DFT results

r2SCAN predicts that KLiTmF5 (P21/c) has an average second-order on-site IFC of K atoms of 57 N/m, an average second-order on-site IFC of Li atoms of 77 N/m, an average second-order on-site IFC of Tm atoms of 293 N/m and an average second-order on-site IFC of F atoms of 104 N/m.

r2SCAN + spin-orbit coupling gives AlGeP (P3m1, trigonal) (remark: The undoped crystal's own electrons and holes change the coefficient by 10 μV/K or more up to 10¹⁸ per cm³ at 900 K, and the second set's often at heavier doping and lower temperature too. Those values hang on the gap, and on giving electrons and holes the same relaxation time. r2SCAN usually makes a gap too narrow. HSE06 gives these bands a gap of 1.20 eV) an intrinsic Seebeck coefficient at 600 K of -80 μV/K and an intrinsic Seebeck coefficient at 900 K of -104 μV/K.